First-principles data

1. Cs2LiCo(CN)6(110) slab (Fm-3m), outermost layer 2 N, subsurface 2 C, from the bulk band edges: HSE IP 9.18 eV
2. Ca2NF (Fd-3m), substitutional O impurity at the N site (O_N): r2SCAN with HSE06 band edges (remark: further charges may be stable) (+/−) thermodynamic transition level above the valence band edge 2.25 eV, (+/−) thermodynamic transition level below the conduction band edge 0.75 eV
3. Hf3Zn3N (Fd-3m), isolated Cu impurity: r²SCAN (remark: it replaces Zn) solution energy at the solubility limit -0.08 eV, solute misfit volume -2.1 Å³ per solute atom
4. cubic spinel ZnIn2O4, Zn antisite on the In site (Zn_In): HSE (+/0) thermodynamic transition level above the valence band edge 0.31 eV, (+/0) thermodynamic transition level below the conduction band edge 2.64 eV, (0/−) thermodynamic transition level above the valence band edge 0.75 eV, (0/−) thermodynamic transition level below the conduction band edge 2.20 eV